With r2SCAN+rVV10//rev-vdW-DF2, we obtain for the reaction Rh(CH2CHCHCH2)(Cp)* → Rh(Cp)* + CH2CHCHCH2* on Rh(111) precovered with 1.9 (Cp) per nm² (cell cross-section 1.57 nm^2) (remark: the same calculation in rev-vdW-DF2 missed its lab check on clean surfaces' barriers; the barrier may be too high, as the path starts above the reactants' lowest state; DFT didn't follow the whole path; the slab's lower magnetic state isn't used; the clean surface's value is doubtful; it binds differently on the clean surface) a transition-state destabilization relative to the clean surface, both energies referenced to the gas (positive = less stable) of 1.79 eV.

Calculations on the reaction AlHMe2 → AlMe2* + H* (dissociative adsorption) on bare W(110) (1.13 nm² cell) with RPBE//r2SCAN+rVV10 (remark: r2SCAN+rVV10 missed its lab check on barriers; a barrierless path may exist; a lower path may exist) yield an activation energy with respect to the adsorbed reactant of 0.12 eV, an apparent activation energy (TS relative to the separated reactants) of -1.74 eV and an activation energy for the back reaction of 0.18 eV.

Calculations on the reaction O-H* + (O)2TiCl2* → (O)3TiCl* + HCl (later ligand exchange; following O-H* + TiCl4 → O-TiCl3* + HCl and then O-H* + O-TiCl3* → (O)2TiCl2* + HCl; the grafted Ti is bonded to two O and one OH of the surface) on hydroxylated α-Al2O3(0001), with 15.3 bridging OH per nm² (1.37 nm² cell) with RPBE//r2SCAN+rVV10 (remark: r2SCAN+rVV10 missed its lab check on barriers; a higher saddle may lie on the way; a lower path may exist; the products lie above the transition state; the saddle covers only part of the step) yield a ΔE‡ of 0.39 eV and an overall energy barrier including desorption (largest rise from any state to a later one) of 0.46 eV.

Calculations on the gas-phase conversion of RuClF(CO)₃ to RuF₂(CO)₃ via protonolysis by HF with release of HCl with PBE0-D3(BJ)//ωB97X-D3(BJ) (remark: the same calculation in ωB97M-V missed its lab check on transition metals' reaction enthalpies) yield an enthalpy change of the reaction at 298 K of 57.3 kJ/mol.

With transition-state theory on HSE06-D3(BJ)//r2SCAN+rVV10, we obtain for the reaction SiH3* + H* → SiH2* + H2(g) (elimination from an adsorbed fragment; the group's H leaves with the other site's H) at neighbouring atoms of two dimers in one row (Ge-SiH3 and Ge-H) on H/Ge(001)-(2×1), H-covered everywhere but the reaction site (periodic surface cell, 2.56 nm²) (remark: not checked against measurements) a lg(k/s⁻¹) at 300 °C of -5.9, a lg(k/s⁻¹) at 400 °C of -2.7 and a lg(k/s⁻¹) at 500 °C of -0.4.

Calculations on H_i near the SiO₂/4H-SiC(0001) and (000-1) interfaces (structure model 3) (2.3 Å into the 4H-SiC from interface 2, the C face, (000-1), of 4H-SiC against SiO2, bonded to 1 C at charge +1, bonded to 3 Si at charge -1) with HSE06 (remark: one site in one model; its depth differs with its charge; this method missed its lab check) yield a Fermi level above the 4H-SiC VBM at which charge states +1 and -1 have equal formation energy of 2.11 eV, an ε(+1/-1) relative to the conduction band minimum of 4H-SiC, measured downward of 1.03 eV, a Fermi level above the amorphous SiO₂ VBM at which charge states +1 and -1 have equal formation energy of 4.78 eV and a trap level (+1/-1) below E_C of a-SiO₂ of 2.70 eV.

With rev-vdW-DF2, we obtain for *HCOOH → *HCOO + *H on Mo(110) predosed with iodine to 5.3 atoms nm⁻² (cell cross-section 1.12 nm^2) (remark: the layer rearranges into a higher form than its reference, and a lower one may exist) an O-H bond length in the transition state (breaking bond) of 1.27 Å, a magnitude of the TS imaginary frequency with the slab atoms held fixed of 1177 cm⁻¹, a Q_ads^TS (Bader, net) of -0.49 e and a ZPE difference between transition state and initial state of -0.16 eV.

Calculations on the band of the Si-H stretch of SiH bonded to two Ge and Si (one mode per cell) at the reacting site after the step Si2H6(g) → Si2H5* + H* (at the two atoms of one dimer (bare Si and bare Si)) on clean Si₀.₅Ge₀.₅(001)-2×1 (supercell cross-section 2.5 nm²) with r2SCAN+rVV10 (remark: the product may have lower forms) yield a harmonic frequency of 2154 cm⁻¹, an anharmonic frequency (Morse estimate) of 2074 cm⁻¹ and a harmonic frequency with H replaced by D of 1549 cm⁻¹.

Calculations on cubic cobalt disilicide (Fm3̄m) (CaF2-type, under pure shear stress on (111) along [112̄]) with r2SCAN (remark: past the first instability in r2SCAN) yield an ε_⊥ (normal to the slip plane) at shear strain γ = 21% of -1.8 %, an ε_⊥ (normal to the slip plane) at shear strain γ = 24.5% of -2.7 %, an ε_⊥ (normal to the slip plane) at shear strain γ = 28% of -3.1 %, an ε_⊥ (normal to the slip plane) at shear strain γ = 31.5% of -2.8 %, an ε_⊥ (normal to the slip plane) at shear strain γ = 33.2% of -2.3 % and an ε_⊥ (normal to the slip plane) at shear strain γ = 35% of -1.6 %.

Calculations on InP (F-43m) with Hg on 6.25% of the In sites (1.2×10²¹ cm⁻³) (periodic array of neutral dopants, at the undoped r2SCAN+rVV10 lattice, no spin-orbit coupling) with r2SCAN (remark: not checked against measurements) yield a valence band maximum relative to the Fermi level of 0.241 eV and an E_C − E_F of 1.191 eV.

Calculations on TiF₄* → TiF₃* + F* on Si/Ti-terminated Ti₅Si₃(0001) with RPBE//rev-vdW-DF2 (remark: the program warned about an electronic state; the saddle has no imaginary mode on a rigid slab; the top lies below the separated reactants or products) yield an E_TS − E_IS, with the adsorbed reactant as initial state of -0.01 eV.

With PBEsol, we obtain for the band of the antisymmetric Hf-O stretch of O bonded to three Hf and Si (one mode per cell) at the reacting site after the step O-H* + SiH3(NSi2H6) → O-SiH3* + disilazane on hydroxyl-terminated monoclinic HfO₂(1̄11) with 2.3 terminal and 2.3 bridged OH per nm² (supercell cross-section 1.3 nm²) (remark: such values missed their lab check in r2SCAN+rVV10; the product may have lower forms; less sure, as it couples to atoms that were held) a harmonic frequency of 475 cm⁻¹.